Computed values

DFT-HSE06 gives Pt on the In site in InAs (1 out of 16) (remark: doubtful: it includes the strain energy of another functional's geometry) an energy of substitution of 1.96 eV.
DFT-HSE06 predicts that Al on the Cu site in chalcopyrite CuGaS2 (No. 122) (1 out of 10) (remark: doubtful: it includes the strain energy of another functional's geometry) has an energy of substitution of 2.87 eV.